First-principles data

1. interstitial O near the interface of amorphous ZrO2 on amorphous Al2O3, 2.6 Å into the amorphous Al2O3 from interface 2, bonded to 2 Al + 1 O at charge +2, bonded to 3 Al at charge -2: hybrid DFT (HSE06) (remark: one site in one model; this method missed its lab check) (+2/0) charge transition level above the a-ZrO2 VBM 1.17 eV, EC − Et (+2/0, a-ZrO2) 3.89 eV, (+2/0) charge transition level above the a-Al2O3 VBM 0.86 eV, EC − Et (+2/0, a-Al2O3) 4.58 eV
2. bixbyite In2O3 (Ia-3), C on O's site next to Sn on In's site, charge 0, spin 1/2, on the In site with 6 O at a mean 2.18 Å, about C1 symmetry, nucleus: O with 4 In at 2.16 to 2.21 Å, 2.91 Å from the atom with the most spin: r2SCAN on HSE06 geometries (remark: in a test radical the isotropic part was over 25% off the all-electron value) Fermi contact hyperfine coupling a_iso of ¹⁷O -23.2 MHz, A_dip(¹⁷O) (A∥ = A_iso + 2A_dip) -7.75 MHz
3. elementary step *BH → *B + *H on Rh(100): harmonic transition-state theory on rev-vdW-DF2 (remark: this method missed its lab check on barriers; the saddle is mainly another motion than the bond's breaking) log10 kf(200 °C) in s⁻¹ 12.8, log10 kf(300 °C) in s⁻¹ 12.8, log10 kf(400 °C) in s⁻¹ 12.8, log10 kb (s⁻¹ per site, unit coverages) at 300 °C 9.8
4. amorphous indium zinc oxide with an atomic In:Zn ratio of 2:1, O atom (neighbours In at 2.03 Å (which has 4 O), In at 2.05 Å (4 O), In at 2.17 Å (6 O); 2.59 Å from the defect) at an O vacancy (charge +2; the missing O was bonded to 4 In; nearest metals In at 2.4 Å, In at 2.5 Å, In at 2.5 Å, In at 2.7 Å and Zn at 3.5 Å): LAK on r2SCAN geometries (remark: such values missed their lab check; a learned potential made the glass) nuclear quadrupole coupling constant C_Q of ¹⁷O 3.43 MHz, EFG tensor asymmetry 0.10
5. reaction Ta(CH3NCH2)(N(CH3)2)4* → Ta(N(CH3)2)4* + CH3NCH2* on N-terminated ε-TaN(10-11): harmonic transition-state theory on r2SCAN+rVV10//rev-vdW-DF2 (remark: the same calculation in rev-vdW-DF2 missed its lab check on barriers) log10 kf(200 °C) in s⁻¹ 10.4, log10 kf(300 °C) in s⁻¹ 10.9, log10 kf(400 °C) in s⁻¹ 11.2, log10 kb (s⁻¹ per site, unit coverages) at 300 °C -9.0
6. reactant complex of the gas-phase ligand exchange NbCp(CO)4 + AlCl3 → NbCl(CO)4 + AlCpCl2, multiplicity = 1: ωB97X-D3(BJ) Nb-C bond length (bond that breaks during the reaction) 2.36 Å, Mayer bond order (MBO) of the Nb–C bond cleaved during the reaction 2.05, Al-Cl bond length (bond that breaks during the reaction) 2.12 Å, Mayer bond order (MBO) of the Al–Cl bond cleaved during the reaction 1.11, r(Nb–Cl) for the bond made in the reaction 4.48 Å, Mayer bond order for the niobium–chlorine bond established in the course of the reaction 0.02
7. Mg3CdTe4 (P-43m), As on Te's site, an ordered alloy, with the pure elements as reservoirs: rev-vdW-DF2 with HSE06 band edges (remark: not checked against measurements) defect formation energy at mid-gap 1.24 eV, energetically most favorable charge state, Fermi level halfway between VBM and CBM -1 e
8. trigonal divanadium nitride (V2N) (P-31m), cadmium diffusing by the vacancy mechanism, occupying the V lattice site, associated with a missing V atom: PBEsol on r2SCAN geometries (remark: not checked against measurements) impurity–vacancy binding energy (positive if attractive) 0.62 eV
9. Mo3Si (Pm-3n), free-standing 0.87 nm diameter [110] nanowire, 28 atoms per repeat, as Mo21Si7: PBEsol on rescaled r2SCAN geometries (remark: this method missed its lab check on elements' work functions) electron work function 3.85 eV
10. gaseous Y(NH2)(NEtMe)2⁺, doublet, rearranged, cation of: amidobis(ethylmethylamido)yttrium: ωB97X-D3(BJ) net atomic charge of yttrium in the Hirshfeld scheme 0.78 e, Hirshfeld spin density on Y 0.02
11. orthorhombic titanium disilicide (TiSi2) (Cmcm), substitutional lithium on the silicon site (LiSi), lowest-energy inequivalent site, rich limits bounded by the elemental phases or spontaneous vacancy formation, competing compounds not considered: RPBE on r2SCAN geometries (remark: not checked against measurements) Li impurity formation energy in the Ti-rich limit, referenced to bulk Li -0.61 eV, Li impurity formation energy in the Si-rich limit, referenced to bulk Li 0.08 eV
12. the reaction NiCp(NO)* → Ni(Cp)* + NO* on Ni/Si-terminated NiSi(111) precovered with 4.3 I per nm², 1.16 nm² cell: harmonic transition-state theory on rev-vdW-DF2 (remark: this method missed its lab check on clean surfaces' barriers; the layer rearranges into a higher form than its reference, and a lower one may exist; a lower path, on which other bonds change too, may exist; may be too fast, as any rise to the separated fragments isn't counted) log10 kf(200 °C) in s⁻¹ 4.2, log10 kf(300 °C) in s⁻¹ 5.6, log10 kf(400 °C) in s⁻¹ 6.6, log10(reaction probability per collision from the gas) at 300 °C, site blocking by the layer ignored 0.0
13. alpha-quartz silica, substitutional zirconium on the silicon site neighboring substitutional zirconium on the silicon site (ZrSi–ZrSi), minimum-energy configuration at every charge state: DD-r2SCAN (remark: the pair may not be bound; not checked against measurements) P_min (q = 0), lowest principal value of the elastic dipole tensor Pij (P > 0 for expansion) 5.0 eV, P2 (q = 0), elastic dipole tensor eigenvalue with P1 ≤ P2 ≤ P3 (positive for expansion) 5.9 eV, maximum eigenvalue of the elastic dipole tensor Pij for q = 0 (positive = expansive) 16.8 eV
14. HZO (HfZrO4) (Pc), substitutional yttrium on the zirconium site neighboring substitutional nitrogen on the oxygen site (YZr–NO), polar orthorhombic phase, Hf and Zr in alternate (001) planes, charge 0, on the O site with 2 Hf at 2.04 to 2.13 Å and 1 Zr at 2.17 Å, atom: Y with 7 O at 2.16 to 2.99 Å and 1 N at 2.41 Å, part of the defect: PBEsol ΔSCF on r2SCAN geometries (remark: such values missed their lab check, which had only other elements) Y 3d BE shift referenced to the yttrium-on-hafnium defect with charge -1 0.16 eV
15. capacitor at V = 0 (film: wurtzite Al0.67Sc0.33N (0001), both electrodes: CoSi2 (111) with Si termination), 8 cation planes thick, ordered alloy with zigzag chains of the rarer cation, fluorite-type CoSi2 strained to fit the film, abrupt single-domain model, polarized from bottom to top, with one N vacancy in the outermost layer at the bottom interface, one per 83 Å², neutral cell, planes counted from the interface that the polarization points away from: r2SCAN+rVV10 (remark: not checked against measurements; an electrode reconstructed) avg. cation Bader charge, cation plane no. 7 2.23 e, avg. cation Bader charge, cation plane no. 8 2.15 e
16. product complex of the gas-phase ligand exchange Sc(MeCp)3 + Al(CH3)3 → Sc(MeCp)2(CH3) + Al(MeCp)(CH3)2, multiplicity = 1: r2SCAN-D4//ωB97X-D3(BJ) (remark: not checked against measurements) enthalpy change from the free reactants at 298 K -69.2 kJ/mol
17. amorphous SiO2 on amorphous InGaZnO4 (model 2), In atom (bonded to 6 O at 2.07 to 2.38 Å; 3.4 Å from the defect's centre; 0.1 Å into the amorphous InGaZnO4 from the interface) at an O vacancy with added H and F (charge +2; 0.9 Å into the amorphous InGaZnO4 from the interface) in a stack: PBEsol ΔSCF on HSE06 geometries (remark: atoms' shifts narrowly missed their lab check; one small model of the interface) In 3d core-level shift (CLS) referenced to the same atom in the defect-free cell 0.52 eV, initial-state contribution to the In 3d core-level shift relative to the same atom without the defect 0.59 eV, ΔEB^final(In 3d), screening term only, vs. the same atom without the defect -0.07 eV
18. amorphous indium gallium oxide with an atomic In:Ga ratio of 2:1, Ga atom (bonded to 4 O; to 5 O without the defect; 3.01 Å from the defect) at an O vacancy holding two H (charge +2; as one H on metal and a hydroxyl; the missing O was bonded to 2 In and 2 Ga; nearest metals Ga at 1.9 Å, In at 2.2 Å, In at 2.3 Å, Ga at 3.3 Å and Ga at 3.5 Å): DFT (r2SCAN) (remark: not checked against measurements; a learned potential made the glass; without the cell's charged background, about 0.2 eV higher per unit of positive charge; with the core hole its sign may differ) initial-state chemical shift of the Ga 1s binding energy from its mean in the defect-free film 0.31 eV, change in the atom's initial-state Ga 1s binding energy on introducing the defect 0.21 eV
19. bare, unpassivated (110) GaAs, surface Ga atom (bonded to 2 As, and to O of the adsorbate; 0.5 Å below the adsorbate-free surface's top heavy atom) beside reacted H2O2 (split into H2O (on Ga) and O (on As and Ga)), surface coverage 0.74 nm⁻²: r2SCAN ΔSCF on r2SCAN+rVV10 geometries (remark: its lab check passed, but had no case like this; other products may be lower) Ga 2p3/2 relative binding energy (substrate line set to zero) 0.49 eV, initial-state Ga 2p3/2 chemical shift referenced to the substrate signal 0.05 eV, final-state term of ΔEB(Ga 2p3/2) relative to the substrate peak 0.44 eV
20. wurtzite AlN (P63mc), Ga on Al's site next to Ti on Al's site, charge +1, atom: N with 2 Al at 1.91 Å, 1 Ti at 1.92 Å and 1 Ga at 1.99 Å, 1.9 Å from the defect: DFT (r2SCAN) QTAIM atomic charge of N in the ground state -1.96 e, change in N Bader charge relative to the perfect crystal 0.45 e
21. the gas-phase dissociative electron attachment e⁻ + W(CO)4(thf) → W(CO)4⁻ + THF, thf: tetrahydrofuran: r2SCAN-D4//ωB97X-D3(BJ) (remark: not checked against measurements) thermodynamic threshold (T = 0 K) -0.57 eV
22. vacancy of Mo beside O on Se's site in free-standing monolayer 2H-MoSe2: r2SCAN+rVV10 (remark: such values missed their lab check) (0/+1) level relative to the valence band maximum -0.02 eV, donor ionization energy (0/+1) 1.59 eV, absolute (+1/0) transition level (vacuum level = 0) -5.60 eV, acceptor ionization energy (-1/0) 0.84 eV, (-1/0) level's depth below the conduction band minimum 0.73 eV, absolute (0/-1) transition level (vacuum level = 0) -4.74 eV
23. β-Si3N4(0001) (NH2 6.0 nm⁻², NH 6.0 nm⁻²) with an added HCl loading of 0.7 nm⁻², recoil ejection of Si(NH3) from the surface, single trajectory, recoil energy 33.18 eV, whole Si(NH3) group kicked along the outward surface normal, 3 Si–N bonds to the surface, group's Si atom 2.70 Å below the topmost atom, 1.50 nm² cell, 0 K: r2SCAN molecular dynamics polar angle of the outgoing velocity as the Si comes free 21 °, E_kin,∥(Si) on clearing the surface 0.28 eV, E_kin of the slab at the instant the ejected Si clears the surface 2.74 eV, largest displacement of any substrate atom when the silicon atom breaks free of the surface 0.90 Å
24. 4H-silicon carbide, interstitial fluorine atom neighboring a silicon-on-carbon antisite defect (F_i–Si_C), C site with quasi-cubic stacking, spin magnetic moments of 1 μB in the +2 charge state and 0 μB in the +1 charge state, with the +2 state in a metastable atomic configuration: hybrid DFT (HSE06) (remark: one charge is never the lowest (negative U)) ΔQ in the one-dimensional configuration coordinate diagram (+2/+1) 1.30 amu^½ Å, maximum displacement of any atom between the q = +2 and q = +1 geometries 0.18 Å